HSE06+D3(BJ) predicts that ZrTiSe4 [P2/m] (+3% biaxial strain in the (100) plane) has an energy relative to the unstrained cell of 18.10 meV/atom and a mean in-plane stress, positive in tension of 4.183 GPa.

rVV10 gives zirconium(IV) sulfide [R$\bar{3}$m] ((0001) biaxial strain, ε = +1%) an energy relative to the unstrained cell of 2.155 meV/atom and a mean in-plane stress, positive in tension of 1.464 GPa.

BLYP predicts that w-boron nitride [P6$_{3}$mc] (under uniaxial strain of +2.4% in the [1$\bar{1}$00] direction, other dimensions fixed) has an energy relative to the unstrained cell of 9.609 meV/atom and a uniaxial stress, positive in tension of 19.87 GPa.

GFN1-xTB (tight binding) predicts that ordered Ga$_{0.5}$Al$_{0.5}$P [P$\bar{4}$m2] ((110) biaxial strain, ε = -0.8%) has an energy relative to the unstrained cell of 0.882 meV/atom and a mean in-plane stress, positive in tension of -0.833 GPa.

PBEsol gives PbSnSSe [P2/m] ((010) biaxial strain, ε = -0.8%) an energy relative to the unstrained cell of 1.139 meV/atom and a mean in-plane stress, positive in tension of -0.888 GPa.

rSCAN predicts that CuAl [Pm$\bar{3}$m] (+2.4% biaxial strain parallel to (001), zero out-of-plane strain) (remark: doubtful) has an energy relative to the unstrained cell of 9.908 meV/atom.

PBEsol predicts that reidite (zirconium orthosilicate) (+2.4% biaxial strain parallel to (001), zero out-of-plane strain) has an energy relative to the unstrained cell of 20.88 meV/atom and a mean in-plane stress, positive in tension of 13.52 GPa.

MACE-MPA-0 (machine-learned potential) gives Mg$_{3}$Hf$_{2}$TiIr$_{3}$Al$_{3}$ [Imm2] ((001) biaxial strain, ε = +1.5%) an energy relative to the unstrained cell of 2.571 meV/atom and a mean in-plane stress, positive in tension of 1.743 GPa.